First-principles data

## interstitial N in a TiN(001)/m-ZrO2(010)/TiN(001) stack, 2.0 Å from the electrode's outer plane at interface 1, 9.2×10¹³ per cm²
r2SCAN meta-GGA results
remark: one site in one model; the defect moves or rebonds away from this site
number of Bader electrons that the electrode gains from the defect: -1.11
length of the N atom's shortest bond, to Ti: 2 Å
Bader charge of the N atom: -1.65 e

## Ru(0001) (clean surface), reaction Ta(NMe2)5 → Ta(NMe2)4* + NMe2* (Ta(NMe2)5 = pentakis(dimethylamido)tantalum), 1.01 nm² cell
r²SCAN+rVV10 results
remark: crowded by its periodic images
Bader charge of the reacting Ta atom at the transition state: 2.27 e
Bader charge of the reacting N atom at the transition state: -1.07 e

## Ru2Al3 (space group I4/mmm), randomly placed interstitial O atoms, 12.0 per 100 lattice sites
DFT (PBEsol) results
remark: a cell changed shape, which a film might not allow
typical distance from O to the nearest O: 2.55 Å
typical distance from O to the nearest Ru: 2.22 Å
typical distance from O to the nearest Al: 1.81 Å
typical distance from Ru to the nearest Ru: 2.96 Å
typical distance from Ru to the nearest Al: 2.48 Å
typical distance from Al to the nearest Al: 2.82 Å

## the gas-phase dissociative electron attachment e⁻ + Si(NMe2)2(OH) → Si(NMe2)2 + OH⁻
PBE0-D3(BJ)//ωB97X-D3(BJ) results
remark: not checked against measurements
thermochemical threshold energy at 0 K: 1.90 eV

## magnesium- and hafnium-codoped wurtzite Al0.75Sc0.25N, with 2.08% and 2.08% of cation sites occupied, respectively, stress-free, one quasi-random Al34Sc12HfMgN48 cell
DFT (PBEsol) results
remark: the same calculation in HSE06 missed its lab check
theoretical band gap (counting any defect levels): 3.4 eV

## glassy HfF4, reaction Hf(C2H5)2* + F* + C2H6(g) → Hf(C2H5)3* + HF(g) at a top Hf atom (originally bonded to 6 F), 1.39 nm² cell
ωB97M-V//r²SCAN+rVV10 results
remark: not checked against measurements; one site of one small amorphous model
reaction energy of the ligand's uptake: 2.84 eV

## amorphous In-Ga oxide (In:Ga = 1:5), O atom (bonded to 3 Ga at 1.88 to 1.91 Å), defect-free, quenched sample 1
r2SCAN meta-GGA results
remark: such values missed their lab check; a learned potential made the glass
quadrupole coupling C_Q of ¹⁷O: 6.05 MHz
field-gradient asymmetry η: 0.59

## a-InGaZnO4 (cooling rate 270 K/ps), O atom (bonded to 2 In, 1 Ga and 1 Zn; 3.45 Å from the defect) at an O vacancy (charge +2; the missing O was bonded to 2 In and 2 Zn; nearest metals Zn at 1.6 Å, Zn at 1.9 Å, In at 2.5 Å, In at 2.6 Å and Ga at 3.0 Å)
r2SCAN meta-GGA results
remark: not checked against measurements; a learned potential made the glass; includes a lasting rearrangement of the glass; without the cell's charged background, about 0.2 eV higher per unit of positive charge; with the core hole its sign may differ
initial-state O 1s binding-energy shift (relative to its element's mean in the defect-free film): 0.33 eV
initial-state O 1s binding-energy shift (relative to the same atom without the defect): -0.02 eV